Simulation summary

At the DFT (r2SCAN) level, C15 YCo₂ shows an interband ε2 (3 eV) of 15 and an interband ε2 (5 eV) of 7.6. According to DFT (r2SCAN), Ti3InB (Pm-3m) has an interband ε2 (3 eV) of 17 and an interband ε2 (5 eV) of 15. At the DFT (r2SCAN) level, YPt₂In (Amm2) shows an interband ε2 (0.5 eV) of 46, an interband ε2 (0.75 eV) of 48, an interband ε2 (1 eV) of 36, an interband ε2 (1.25 eV) of 34, an interband ε2 (1.5 eV) of 33 and an interband ε2 (2 eV) of 18. According to DFT (r2SCAN), Sc₄Pd₂Cu (R-3m) has an interband ε2 (3 eV) of 7.4 and an interband ε2 (5 eV) of 8.6. According to DFT (r2SCAN), ordered PdSn₀.₂₅Ge₀.₇₅ (Pm) has an interband ε2 (3 eV) of 13 and an interband ε2 (5 eV) of 8.7. At the DFT (r2SCAN) level, Ti₂Ni₂Ag (P4/mbm) shows an interband ε2 (3 eV) of 17 and an interband ε2 (5 eV) of 6.8. At the DFT (r2SCAN) level, Ti₂MoAl (P4/mmm) shows an interband ε2 (3 eV) of 23 and an interband ε2 (5 eV) of 9.7. At the DFT (r2SCAN) level, VNi₅Zn₄ (P4/mmm) shows an interband ε2 (0.5 eV) of 75, an interband ε2 (0.75 eV) of 57, an interband ε2 (1 eV) of 33, an interband ε2 (1.25 eV) of 31, an interband ε2 (1.5 eV) of 27 and an interband ε2 (2 eV) of 18. According to DFT (r2SCAN), ZrCoZnIn (F-43m) has an interband ε2 (0.5 eV) of 42, an interband ε2 (0.75 eV) of 23, an interband ε2 (1 eV) of 40, an interband ε2 (1.25 eV) of 38, an interband ε2 (1.5 eV) of 33 and an interband ε2 (2 eV) of 19. According to DFT (r2SCAN), LaMg₂GaGe (I4mm) has an interband ε2 (3 eV) of 14 and an interband ε2 (5 eV) of 8.2. At the DFT (r2SCAN) level, Pt₅Zn (Cmmm) shows an interband ε2 (3 eV) of 12 and an interband ε2 (5 eV) of 4.7. According to r2SCAN+rVV10, Ca₂BiSb₂ (P4/mbm) has an interband ε2 (0.5 eV) of 36, an interband ε2 (0.75 eV) of 30, an interband ε2 (1 eV) of 33, an interband ε2 (1.25 eV) of 32, an interband ε2 (1.5 eV) of 21 and an interband ε2 (2 eV) of 18.